DFT results

Ba2SrMg (P4/mmm) by rMS-RPBEl -> DOS within ~0.2 eV of EF 1.225 states/eV per atom, average Fermi velocity 2.613 10⁵ m/s